Simulation summary

the reaction SiH4* + I* → SiH3* + HI* on Mo(110) by r2SCAN+rVV10//rev-vdW-DF2 (remark: not checked against measurements) => surface reaction energy ΔE, each adsorbate in its own cell 2.27 eV
amorphous InGaO_x (In/Ga = 2/1), O atom (bonded to 2 In and 1 Ga; to 3 In and 1 Ga without the defect; 3.20 Å from the defect) at an O vacancy (charge +2; the missing O was bonded to 3 In and 1 Ga; nearest metals Ga at 2.1 Å, In at 2.4 Å, In at 2.6 Å, Ga at 3.2 Å and In at 3.3 Å) by HSE06 on r2SCAN geometries (remark: such values missed their lab check; a learned potential made the glass) => ¹⁷O quadrupole coupling constant (C_Q) 5.77 MHz